Simulation summary

PmRu2CP [Cmcm] by r2SCAN -> ρ 8.63 g/cm³, E_hull (compound itself excluded from the hull) -34 meV per atom, density of states at the Fermi level 0.32 per eV per atom
Li4BaZn [P-3m1, no. 164] by r2SCAN -> ρ 2.44 g/cm³, cohesive energy per atom 1.66 eV per atom, density of states at the Fermi level 0.593 per eV per atom